First-principles data

With optB88-vdW, we obtain for a two-dimensional structure of BiSbSeTe2 (P2/m) (layer count 2) an electron affinity of 4.7 eV.